W replacing Ga near the interface of an amorphous HfO2 layer on amorphous InGa3Zn2O8, 0.9 Å from interface 2 in a-InGa3Zn2O8, coordinated by 4 O
functional: HISS
remark: one site in one model; one charge is only metastable; the glass itself may hold the carrier; includes a wider rearrangement of the stack
+2/+1 CTL referenced to the VBM of amorphous InGa3Zn2O8: 4.42 eV
+2/0 CTL referenced to the VBM of amorphous InGa3Zn2O8: 4.10 eV

Mo replacing Al near the interface of an amorphous Al2O3 layer on amorphous InGa3Zn2O8, 0.0 Å from interface 1 in a-InGa3Zn2O8, coordinated by 5 O
functional: TASK
remark: one site in one model; the glass itself may hold the carrier
+3/+2 CTL referenced to the VBM of amorphous InGa3Zn2O8: 0.52 eV